A sheet of WTiSeS3 was studied in SOGGA, where its density of states N(E) averaged over approximately EF ± 0.2 eV equals 0.591 states/eV per atom. TiFe₃Al₂ in P4/mmm, No. 123 ((001) plane strained biaxially by -2.4%) was studied in PBEsol+SOC, where its density of states N(E) averaged over approximately EF ± 0.2 eV equals 0.955 states/eV per atom, its largest atomic spin magnetic moment equals 0.930 Bohr magnetons and its maximum absolute local orbital moment equals 0.049 Bohr magnetons. Within optB86b-vdW, NiAs-type titanium monotelluride in P6₃/mmc, No. 194 is found to have a density of states N(E) averaged over approximately EF ± 0.2 eV of 0.712 states/eV per atom and an average Fermi velocity of 2.048 10⁵ m/s. Pt₄NiCuGa₂ in P4/mmm, No. 123 was studied in HSEsol, where its density of states N(E) averaged over approximately EF ± 0.2 eV equals 0.306 states/eV per atom. Within GGA-PBEsol, Ni₃CuAl₂ in P3m1, No. 156 ((112̄0) plane strained biaxially by -1.2%) is found to have a density of states N(E) averaged over approximately EF ± 0.2 eV of 0.685 states/eV per atom, a ΔE vs. the undeformed cell of 3.148 meV atom⁻¹ and an avg. in-plane stress (+ = tension) of -3.587 GPa. TiNi2Al in P4/mmm was studied in r2SCAN meta-GGA, where its density of states N(E) averaged over approximately EF ± 0.2 eV equals 0.771 states/eV per atom and its average Fermi velocity equals 3.547 10⁵ m/s. praseodymium oxytelluride (Pr₂O₂Te) in P3̄m1, No. 164 was studied in r2SCAN meta-GGA (remark: doubtful: the cell isn't fully relaxed), where its density of states N(E) averaged over approximately EF ± 0.2 eV equals 1.661 states/eV per atom, its spin polarisation near the Fermi level equals 99.95 % and its largest atomic spin magnetic moment equals 1.910 Bohr magnetons. Within rev-vdW-DF2, HfSTe in Aem2 is found to have a density of states N(E) averaged over approximately EF ± 0.2 eV of 0.255 states/eV per atom. Within GGA-PBEsol, ψ-Au₃In₂ is found to have a density of states N(E) averaged over approximately EF ± 0.2 eV of 0.273 states/eV per atom. Within HSE06+D3(BJ), 1T-zirconium ditelluride in P3̄m1, No. 164 (uniaxial strain ε = +1.6% along [11̄00]) is found to have a density of states N(E) averaged over approximately EF ± 0.2 eV of 0.116 states/eV per atom. δ-tungsten mononitride in P6̄m2, No. 187 (under +2.25% shear between [0001] and [11̄00]) was studied in WC, where its density of states N(E) averaged over approximately EF ± 0.2 eV equals 0.514 states/eV per atom and its average Fermi velocity equals 7.002 10⁵ m/s. HfSnS₂Te₂ in P3̄m1, No. 164 (+2% (0001) biaxial strain, out-of-plane dimension fixed) was studied in r²SCAN-L, where its density of states N(E) averaged over approximately EF ± 0.2 eV equals 0.163 states/eV per atom. Mg₂Ir₂Ga₃ in C2/m, No. 12 ((001) plane strained biaxially by -2.4%) was studied in DFT-LDA, where its density of states N(E) averaged over approximately EF ± 0.2 eV equals 0.339 states/eV per atom. Zr₈V in I4/mmm, No. 139 ((001) plane strained biaxially by -1.5%) was studied in GGA-PBEsol, where its density of states N(E) averaged over approximately EF ± 0.2 eV equals 1.643 states/eV per atom and its avg. in-plane stress (+ = tension) equals -0.489 GPa. Within r²SCAN+rVV10, Pt₅PbP in P4/mmm, No. 123 ((110) plane strained biaxially by +1.2%) is found to have a density of states N(E) averaged over approximately EF ± 0.2 eV of 0.337 states/eV per atom, a ΔE vs. the undeformed cell of 5.365 meV atom⁻¹ and an avg. in-plane stress (+ = tension) of 4.332 GPa. Within N12, Hf₂Pd₃Si₄ in P3̄m1, No. 164 (using the Hf₂Ni₃Si₄ cell parameters) is found to have a density of states N(E) averaged over approximately EF ± 0.2 eV of 0.329 states/eV per atom. Ta₉Ir in C2/m, No. 12 was studied in r2SCAN meta-GGA, where its density of states N(E) averaged over approximately EF ± 0.2 eV equals 0.852 states/eV per atom. Zn2AuAl in P4/mmm was studied in MS1 (remark: doubtful), where its density of states N(E) averaged over approximately EF ± 0.2 eV equals 0.279 states/eV per atom and its average Fermi velocity equals 11.09 10⁵ m/s. Pd₈AgAu in P2/m, No. 10 was studied in SCAN, where its density of states N(E) averaged over approximately EF ± 0.2 eV equals 1.652 states/eV per atom. Within HSE06 hybrid DFT, ordered In₀.₇₅Al₀.₂₅Sb in R3̄m, No. 166 is found to have a density of states N(E) averaged over approximately EF ± 0.2 eV of 0.463 states/eV per atom. Mo6AlSi in P4/mmm (on the lattice of Fe6AlSi) was studied in PBEsol+SOC, where its density of states N(E) averaged over approximately EF ± 0.2 eV equals 0.673 states/eV per atom. FeCo₃Al₂ in P4/mmm, No. 123 was studied in WC, where its density of states N(E) averaged over approximately EF ± 0.2 eV equals 0.380 states/eV per atom, its largest atomic spin magnetic moment equals 2.775 Bohr magnetons, its magnetocrystalline anisotropy per atom (positive favours an easy axis over an easy plane) equals 0.032 meV atom⁻¹, its magnetocrystalline anisotropy energy density (positive for an easy axis) equals 0.449 MJ/m³ and its μ_orb of the most magnetic element equals 0.065 Bohr magnetons. Within r²SCAN+rVV10, Nb3Co in P4/mmm (on the lattice of Nb3Ru) is found to have a density of states N(E) averaged over approximately EF ± 0.2 eV of 0.742 states/eV per atom, an average Fermi velocity of 4.844 10⁵ m/s, a spin polarisation near the Fermi level of 23.07 % and a largest atomic spin magnetic moment of 1.623 Bohr magnetons. ordered In₀.₅Al₀.₅P₀.₅Sb₀.₅ in P2₁/m, No. 11 (+2% (001) biaxial strain, out-of-plane dimension fixed) was studied in HSE12s, where its density of states N(E) averaged over approximately EF ± 0.2 eV equals 0.243 states/eV per atom, its ΔE vs. the undeformed cell equals 7.465 meV atom⁻¹ and its avg. in-plane stress (+ = tension) equals 2.468 GPa.